compound & symmetry & case & theory & remark & E_f [eV] \\
\hline
LaRuPd2Al4 & R-3m & neutral Al interstitial, 32-atom cell, from the pure elements & MS0 & doubtful: it includes the strain energy of another functional's geometry & 0.82 \\
Ca2LaAlN & P4/mmm & neutral Ca-on-La antisite, 30-atom cell, from the pure elements & DFT (PBEsol) & - & 0.44 \\
CaCuZnAl & R3m & neutral Cu vacancy, 32-atom cell, from the pure elements & SevenNet-0 (machine-learned potential) & - & 0.58 \\
CsAgZrF6 & P312 & neutral fluorine interstitial, 27-atom cell, μi = μi(pure element) & SevenNet-l3i5 (machine-learned potential) & - & -1.52 \\
Ti2SiMoC4 & P3m1 & neutral Ti-on-Mo antisite (site 2 of 2), 48-atom cell, from the pure elements & hybrid DFT (HSE06) & doubtful: it includes the strain energy of another functional's geometry & -1.80 \\
Cs2TiP2 & Ibam & neutral hydrogen at an interstitial site, 30-atom cell, μi = μi(pure element) & DFT (r2SCAN) & - & 0.48 \\
Y4Ir7Ge6 & Im-3m & neutral iridium interstitial, 34-atom cell, μi = μi(pure element) & PET-MAD-S 1.6 (machine-learned potential) & - & 3.54 \\
SrCu4As2 & P42/mnm & neutral copper vacancy, 28-atom cell, μi = μi(pure element) & DFT (PBEsol) & - & 0.55 \\
NbW2Mo3 & Cmmm & neutral Mo-on-W antisite, 36-atom cell, from the pure elements & DFT (PBEsol) & - & -0.01 \\
Nb2Ru3Al & P4/mmm & neutral ruthenium vacancy (8-fold site), 24-atom cell, μi = μi(pure element) & r2SCAN+D3(BJ)-ATM+SOC & doubtful: it includes the strain energy of another functional's geometry & 1.39 \\
Mg2CdHg4Te7 & Cm & neutral mercury vacancy (site 1 of 4), 42-atom cell, μi = μi(pure element) & hybrid DFT (HSE06) & doubtful: it includes the strain energy of another functional's geometry & 2.53 \\
Nb5Au2 & I4/mmm & neutral niobium antisite on the gold site, 35-atom supercell, Au-rich conditions & DFT (PBEsol) & - & 0.91 \\
In3SeF7 & - & neutral F vacancy (site 1 of 3) in a sheet, 33-atom cell, from the pure elements & DFT (LDA) & - & 4.86 \\
YInSe3 & R-3 & neutral selenium vacancy, 30-atom cell, μi = μi(pure element) & MACE-MPA-0 (machine-learned potential) & - & 1.98 \\
TiPt2SSe5 & P3m1 & neutral platinum vacancy (next to 6 Se), 36-atom cell, μi = μi(pure element) & r2SCAN+D3(BJ) & - & 3.52 \\
Ti5Ru2C3 & R-3m & neutral Ru-on-Ti antisite (site 3 of 3), 40-atom cell, from the pure elements & PET-OMAD-S (machine-learned potential) & - & 1.61 \\
BaMgBiH & P3m1 & neutral bismuth vacancy, 32-atom cell, μi = μi(pure element) & hybrid DFT (HSE06) & doubtful: it includes the strain energy of another functional's geometry & 3.11 \\
CdZn5S4Se2 & Pm & neutral sulfur antisite on the selenium site (site 1 of 2), 24-atom cell, μi = μi(pure element) & BEEF-vdW & - & -0.22 \\
YCu6Ga6 & C2/m & neutral copper vacancy (site 2 of 2), 26-atom cell, μi = μi(pure element) & DFT (PBEsol) & - & 0.92 \\
LaNiGeN & P4/nmm & neutral La vacancy, 32-atom cell, from the pure elements & DFT (r2SCAN) & - & 4.92 \\
ThRuSi3 & I4mm & neutral Ru-on-Th antisite, 25-atom cell, from the pure elements & DFT (r2SCAN) & - & 4.16 \\
Pb5SnS5Te & Cm & neutral lead interstitial, 36-atom cell, μi = μi(pure element) & rVV10 & - & 1.07 \\
InCrO3 & R-3 & neutral H interstitial, 40-atom cell, from the pure elements & SCAN+rVV10 & doubtful: it includes the strain energy of another functional's geometry & 1.98 \\
Pt4PdAu & P4/mmm & neutral Pt-on-Pd antisite, 24-atom cell, from the pure elements & DFT (PBEsol) & - & 0.00 \\
Co2Ga2Sn & P-3m1 & neutral cobalt vacancy, 30-atom cell, μi = μi(pure element) & DFT (PBEsol) & - & 0.25 \\
Sr2MgGa3Sn4 & C222 & neutral Sn vacancy (site 3 of 3), 30-atom cell, from the pure elements & DFT (LDA) & doubtful: it includes the strain energy of another functional's geometry & 0.93 \\
Bi3TaO7 & C2221 & neutral tantalum vacancy, 44-atom cell, μi = μi(pure element) & DFT (PBEsol) & - & 13.39 \\
Cd6SSe4Te & Cm & neutral tellurium antisite on the selenium site (site 1 of 4), 36-atom cell, μi = μi(pure element) & DFT (PBEsol) & - & 0.51 \\
Hf3S3Se2Te & P3m1 & neutral S-on-Te antisite, 36-atom cell, from the pure elements & mBEEF & doubtful: it includes the strain energy of another functional's geometry & -1.37 \\
Sc2Pd2Ge3 & P21/m & neutral germanium antisite on the palladium site, 28-atom cell, μi = μi(pure element) & PET-MAD-S 1.6 (machine-learned potential) & - & 2.14 \\
NbW3Se7Te & P3m1 & neutral selenium vacancy (site 3 of 7), 48-atom cell, μi = μi(pure element) & hybrid DFT (HSE06) & doubtful: it includes the strain energy of another functional's geometry & 3.62 \\
Rb2Mo3As3 & P-6m2 & neutral Rb vacancy (site 1 of 2), 32-atom cell, from the pure elements & hybrid DFT (HSE06) & doubtful: it includes the strain energy of another functional's geometry & 1.65 \\